Computed values

The initial uptake of (cyclopentadienyl)tris(dimethylamido)hafnium after the inhibitor acetylacetone (enol) (100 Pa; a full layer wherever it stays) on clean Ru(0001) surface versus an a-HfO2 surface with 6.7 OH groups per nm² (precursor partial pressure 10 Pa) was studied in transition-state theory on rev-vdW-DF2//r²SCAN+rVV10 (no better than guessing on published processes) (remark: this method missed its lab check on sticking probabilities; first steps on ideal surfaces, not a film's selectivity; one patch of a glass that a learned potential made; this approach missed its lab check on selectivity; uptake on HfO2 is rough), where its log10 of the uptake rate on Ru(0001) over that on HfO2 (150 °C) equals 21.6 and its log10 of the uptake rate on Ru(0001) over that on HfO2 (250 °C) equals 17.5.